Simulation summary

formula  symmetry  case  theory  average nearest-neighbour interatomic distance [Å]  shortest bond length from Ga to its first coordination sphere [Å]  distance from Ga to its farthest first-shell neighbor [Å]
monoclinic Ga3 In3 P1 Sb5  Pm, no. 6  +2.4% uniaxial strain along [001], other dimensions held  r2SCAN meta-GGA  2.649  2.632  2.708